m-HfO2, vacancy–W defect pair (Vac_O–W_Hf), charge +1, spin 1/2, on the O site with 4 Hf at a mean 2.20 Å, about C1 symmetry, nucleus: Hf with 6 O at 2.00 to 2.23 Å, 3.48 Å from the atom with the most spin | r²SCAN on HSE06 geometries (remark: hardly checked against measurements for such a metal; the isotropic part lacks core polarization) | isotropic component of the ¹⁷⁷Hf hyperfine tensor -10.6 MHz | ¹⁷⁷Hf dipolar HFC A_dip (A∥ = A_iso + 2A_dip) -0.82 MHz
HfZrO4 (Pc), Si on Hf's site next to W on Hf's site, polar orthorhombic phase, Hf and Zr in alternate (001) planes, charge +1, spin 1/2, about C1 symmetry, nucleus: Hf with 7 O at 2.02 to 2.29 Å, 3.75 Å from the atom with the most spin | HSE (remark: hardly checked against measurements for such a metal; the isotropic part lacks core polarization) | isotropic component of the ¹⁷⁷Hf hyperfine tensor 4.41 MHz | ¹⁷⁷Hf dipolar HFC A_dip (A∥ = A_iso + 2A_dip) 0.43 MHz